BaMg₉Al₃ in C2/m, monoclinic, Ag on the Mg site (10-fold site), site fraction 1/36 / HSE06 / energy of substitution: -0.49 eV
Si₆C in R3m, rhombohedral, Al on the C site (site 1 of 2), site fraction 1/8 / PBEsol / energy of substitution: -0.91 eV
Sr2CuO2Cl2 in I4/mmm, Te substituting for Cl, 1 in 10 / r2SCAN+SOC (remark: doubtful: it includes the strain energy of another functional's geometry) / energy of substitution: 3.86 eV
α-AgGaO₂ in R3̄m, rhombohedral, H on the O site, site fraction 1/14 / r2SCAN / energy of substitution: 4.30 eV
ZrPdGe in Pnma, orthorhombic, Al on the Ge site, site fraction 1/8 / HSE06 / energy of substitution: 0.77 eV
Ba₃WO₆ in C2/m, monoclinic, Se on the O site (3-fold site), site fraction 1/24 / HSE06 (remark: doubtful: it includes the strain energy of another functional's geometry) / energy of substitution: 2.36 eV
ThSi2-type YSi₂, Nb on the Si site, site fraction 1/20 / PBEsol / energy of substitution: 0.94 eV
Mn₂IrCo₂NiGa₂ in P4̄m2, tetragonal, Cu on the Co site (site 1 of 2), site fraction 1/8 / r2SCAN+rVV10 / energy of substitution: 0.48 eV
La₆AuGa in C2/m, monoclinic, Ge on the Ga site, site fraction 1/4 / r2SCAN+rVV10+SOC (remark: doubtful: it includes the strain energy of another functional's geometry) / energy of substitution: -0.55 eV
3R-YCuO₂, Mn on the Cu site, site fraction 1/7 / WC (remark: doubtful: it includes the strain energy of another functional's geometry) / energy of substitution: -0.08 eV
C15 ZrCo₂ in Fd3̄m, cubic, La on the Zr site, site fraction 1/8 / r2SCAN / energy of substitution: 1.51 eV
CuInTe2 in I-42d, Hg substituting for Cu, 1 in 10 / r2SCAN+rVV10 (remark: doubtful) / energy of substitution: 0.81 eV
YRh₂Ga₂ in Cmme, orthorhombic, In on the Ga site (4-fold site), site fraction 1/12 / r2SCAN / energy of substitution: 0.61 eV
Ba2YSnO6 in Fm-3m, S substituting for O, 1 in 18 / PBEsol / energy of substitution: 0.80 eV
Zr₃Ti₃Ge₂Si in P31m, trigonal, Bi on the Ge site, site fraction 1/12 / PET-OMat-S (machine-learned potential) / energy of substitution: 1.43 eV
Ti₂Ag in I4/mmm, tetragonal, Si on the Ag site, site fraction 1/9 / LDA (remark: doubtful: it includes the strain energy of another functional's geometry) / energy of substitution: -0.60 eV
ScHfPd₄Ga₂ in P6̄m2, hexagonal, Zr on the Hf site, site fraction 1/4 / HSE06 / energy of substitution: -0.05 eV
CoNi₃Ge₂Si₂ in Amm2, orthorhombic, Pt on the Co site, site fraction 1/4 / PBEsol / energy of substitution: -0.10 eV
Ti₃Zn₂Ga in C2/m, monoclinic, Al on the Ga site, site fraction 1/6 / HSE06 / energy of substitution: 0.29 eV
AsS₂ in P2₁, monoclinic, Ir on the As site (site 3 of 4), site fraction 1/8 / HSE06 (remark: doubtful: it includes the strain energy of another functional's geometry) / energy of substitution: 0.62 eV
Pt5S4Se5Te in P3m1, In substituting for Pt (site 3 of 5), 1 in 15 / SevenNet-l3i5+D3(BJ) (machine-learned potential) / energy of substitution: 0.01 eV
Hf₂Ni₁₂Si₇ in P3̄, trigonal, Ge on the Si site (6-fold site), site fraction 1/14 / HSE06 (remark: doubtful: it includes the strain energy of another functional's geometry) / energy of substitution: 0.40 eV
Ag2InSe2S in Cc, Cd substituting for In, 1 in 6 / SevenNet-l3i5 (machine-learned potential) / energy of substitution: 0.97 eV
Zr3In in P63/mmc, Tl substituting for In (site 2 of 2), 1 in 8 / PET-OMat-S (machine-learned potential) / energy of substitution: 0.55 eV
Hg4STe3 in R3m, In substituting for Hg (site 4 of 4), 1 in 16 / WC (remark: doubtful: it includes the strain energy of another functional's geometry) / energy of substitution: -0.21 eV
Zr4Co7Ge6 in Im-3m, Fe substituting for Ge, 1 in 12 / r2SCAN+rVV10 / energy of substitution: 1.84 eV
Bi₂Sb₂S₃ in R3̄m, rhombohedral, Pb on the Sb site, site fraction 1/8 / HSE06+D3(BJ) / energy of substitution: 0.79 eV
Zr₃GeO₈ in I4̄2m, tetragonal, Pd on the Zr site (4-fold site), site fraction 1/12 / r2SCAN+D3(BJ)-ATM+SOC (remark: doubtful: it includes the strain energy of another functional's geometry) / energy of substitution: 11.30 eV
L10 VIr in P4/mmm, tetragonal, Cd on the Ir site, site fraction 1/16 / BEEF-vdW (remark: doubtful: it includes the strain energy of another functional's geometry) / energy of substitution: 1.93 eV
CoNi2Sb in P4/mmm, Si substituting for Sb, 1 in 8 / PET-MAD-S 1.6 (machine-learned potential) / energy of substitution: -1.21 eV
YSb₄Te₇ in P3̄m1, trigonal, Pb on the Sb site (3-fold site), site fraction 1/12 / HSE06+D3(BJ) / energy of substitution: -1.49 eV
MgY₂Ni₉ in C2/m, monoclinic, Hf on the Y site, site fraction 1/6 / PBEsol / energy of substitution: -0.20 eV